A surface Mo atom (bonded to 2 O and 10 Mo, and to C of the adsorbate; 1.2 Å below the adsorbate-free surface's top heavy atom; one of 2 alike) beside reacted Mo(CO)6 (split into C5MoO5 (on Mo and O) and CO (on Mo)) on Mo(110), with half a layer of O in threefold hollows (2×1) (coverage 0.89 per nm²) was studied in r2SCAN on r2SCAN+rVV10 geometries (remark: other products may be lower), where its Bader charge of Mo (ground state) equals 0.70 e and its Bader charge of Mo (with the core hole, counting its charge) equals 0.23 e.

scission of surface-bound CHOH into surface-bound CH and OH on the Si/Ti termination of Ti5Si3(0001) was studied in harmonic transition-state theory on RPBE//rev-vdW-DF2 (remark: the program warned about an electronic state; its magnetic state may differ from rev-vdW-DF2's), where its log10 of the backward rate constant in s⁻¹ (300 °C, per site at unit coverages) equals -7.6.

Within DD-PBE0 on HSE06 geometries, Li on Zn's site next to N on O's site in InGaZnO4 (P2/m) (Ga and Zn ordered in rows, charge +3, spin 1/2, on the O site with 2 Ga and 2 Zn at a mean 1.99 Å, about C1 symmetry, nucleus: In with 6 O at 2.08 to 2.24 Å, 3.05 Å from the atom with the most spin) is found to have a quadrupole coupling eQVzz/h of ¹¹⁵In of 155 MHz and a net spin on the atom (in its Voronoi cell) of 0.004 electrons.

Within hybrid DFT (HSE06), aluminum replacing titanium neighboring the oxygen vacancy in anatase titanium dioxide (I4_1/amd, no. 141) (charge +2, spin 1/2, about C1 symmetry, nucleus: O with 3 Ti at 1.93 to 1.99 Å, 2.71 Å from the atom with the most spin) (remark: the defect's images may have set the spin's place) is found to have a net p spin on the atom (in its PAW sphere) of 0.034 electrons.